Compound  System  Theory  Remark  log10 θ_eq of the intact molecule at 250 °C, neglecting reactions
amorphous SiO₂ surface with an OH density of 4.1 nm⁻²  trichloro(cyclopentadienyl)hafnium adsorbed on a full inhibitor layer of bis(dimethylamino)dimethylsilane (bound by SiMe2(NMe2)2 + H* → SiC4H12N* + C2H7N; 2.1 per nm²), at a gas pressure of 10 Pa, in a 1.45 nm² simulation cell  transition-state theory on optB88-vdW//r2SCAN+rVV10  not checked against measurements; one patch of a glass that a learned potential made; the slab has a lower form; with estimated vibrations  -5.1